Computed values

Within r²SCAN, RbMg₄Sb₃ (space group R3̄m, rhombohedral) is found to have a lattice parameter a of 4.740 Å and a c lattice constant of 38.85 Å. Within r²SCAN, S substituting for O (2-fold site) in IrCu2O5 (space group C2/c) (1 in 30) is found to have a lattice parameter a of 9.664 Å, a lattice parameter b of 5.372 Å, a c lattice constant of 7.116 Å, a mean dopant-site bond length (CN = 2) of 2.191 Å and a relative change in volume per atom of 2.222 %. Within GGA-PBEsol, As substituting for Te (site 3 of 7) in Sn2Ge6SeTe7 (space group P1) (1 in 14) is found to have a lattice parameter a of 4.152 Å, a lattice parameter b of 7.423 Å, a c lattice constant of 13.86 Å, a mean dopant-site bond length (CN = 6) of 2.836 Å and a relative change in volume per atom of -2.410 %. Within r²SCAN, NbW (space group Fd3̄m, cubic) is found to have a lattice parameter a of 6.447 Å, a calculated density of 13.72 g/cm^3, a mean nearest-neighbour distance of 2.792 Å and a minimum atomic pair distance r_min of 2.792 Å. Within r2SCAN+D3(BJ), Sb substituting for Ti in HfTiS2Se2 (space group P2/m) (1 in 4) is found to have a lattice parameter a of 5.956 Å, a lattice parameter b of 3.634 Å, a c lattice constant of 6.271 Å, a mean dopant-site bond length (CN = 6) of 2.639 Å and a relative change in volume per atom of 2.485 %. In substituting for Cr in L12 CrPt3 (space group Pm-3m) (1 in 8) was studied in r²SCAN, where its lattice parameter a equals 3.912 Å, its mean dopant-site bond length (CN = 12) equals 2.816 Å and its relative change in volume per atom equals 1.363 %. Within r²SCAN, Fe substituting for In in rock-salt InP (space group Fm-3m) (6.25% Fe) is found to have a lattice parameter a of 5.465 Å, a mean dopant-site bond length (CN = 6) of 2.317 Å and a relative change in volume per atom of -1.520 %. Within GGA-PBEsol, TiCo3 (space group I4/mmm) is found to have a lattice parameter a of 3.553 Å, a c lattice constant of 7.205 Å, a calculated density of 8.204 g/cm^3, a mean nearest-neighbour distance of 2.512 Å and a minimum atomic pair distance r_min of 2.512 Å. Within r²SCAN, a Nb-for-Ta substitution (NbTa) in TlCu₂TaS₄ (space group Pm, monoclinic) (substitution level 1/4) is found to have a lattice parameter a of 5.520 Å, a lattice parameter b of 7.413 Å, a c lattice constant of 9.597 Å, a mean dopant-site bond length (CN = 4) of 2.306 Å and a relative change in volume per atom of -0.043 %. Within r²SCAN, a Bi-for-Se substitution (BiSe) (next to 1 Y) in Ba₂YInSe₅ (space group P2₁, monoclinic) (substitution level 1/20) is found to have a lattice parameter a of 4.277 Å, a lattice parameter b of 13.66 Å, a c lattice constant of 9.737 Å and a relative change in volume per atom of 1.344 %. An In-for-Pb substitution (InPb) in RbPb₂Br₅ (space group Fmmm, orthorhombic) (substitution level 1/8) was studied in r²SCAN, where its lattice parameter a equals 11.95 Å, its lattice parameter b equals 11.99 Å, its c lattice constant equals 14.87 Å, its mean dopant-site bond length (CN = 8) equals 3.212 Å and its relative change in volume per atom equals -0.219 %. A P-for-O substitution (PO) (site 2 of 3) in GeO₂ (space group Ama2, orthorhombic) (substitution level 1/24) was studied in HSE, where its lattice parameter a equals 8.843 Å, its lattice parameter b equals 9.084 Å, its c lattice constant equals 5.103 Å, its mean dopant-site bond length (CN = 2) equals 2.291 Å and its relative change in volume per atom equals 1.773 %. Within r²SCAN, Sb substituting for Mo in MoP2 (space group Cmc21) (1 in 12) is found to have a lattice parameter a of 3.212 Å, a lattice parameter b of 11.29 Å, a c lattice constant of 5.042 Å, a mean dopant-site bond length (CN = 7) of 2.702 Å and a relative change in volume per atom of 3.210 %. Within r²SCAN, Ta substituting for W in WGe2 (space group I4/mmm) (1 in 9) is found to have a lattice parameter a of 3.329 Å, a c lattice constant of 8.208 Å, a mean dopant-site bond length (CN = 10) of 2.730 Å and a relative change in volume per atom of 0.673 %. ScAgSn (space group P6₃mc, hexagonal) was studied in r²SCAN, where its lattice parameter a equals 4.585 Å and its c lattice constant equals 7.084 Å. A Nb-for-Ga substitution (NbGa) in L12 Fe₃Ga (space group Pm3̄m, cubic) (substitution level 1/8) was studied in r²SCAN, where its lattice parameter a equals 3.652 Å, its mean dopant-site bond length (CN = 12) equals 2.638 Å and its relative change in volume per atom equals 1.066 %.